First-principles data

Within HLE16, CuAl3In2Se8 (P-4) is found to have a computed E_gap of 1.25 eV.
Within HSE12, NpNi2Ge2 (P4/mmm) (+1.5% uniaxial strain along [001]) is found to have a computed E_gap of 0.00 eV.
thallium hexachlorostannate (Fm-3m) (+1.5% biaxial strain in the (001) plane, other dimensions held) was studied in HSE06@PBE, where its computed E_gap equals 3.51 eV.
InAsO4 (P21/c) was studied in PBEsol0, where its computed E_gap equals 3.06 eV.